cubic AgBC4N4 (silver tetracyanoborate) [P-43m, #215], (001) in-plane biaxial strain of +0.8% / HSE06+BSE / exciton binding energy (lowest direct state) 1.873 eV / lowest bright exciton energy 4.371 eV / strong-absorption onset (α = 10 μm⁻¹) 4.227 eV / R(589 nm) 6.095 % / index of refraction at 589 nm 1.656
trigonal SrV2O6 (strontium metavanadate) [P-31m, #162] / HSE / calculated smallest valence-to-conduction band gap at the same k-point 3.093 eV